1. zinc monoselenide, Cl_Se–H_i complex, charge 0, C2v symmetry, atom: the defect's H, with 2 Zn as neighbours: DFT (r2SCAN) ∠(Zn–H–Zn) 165 deg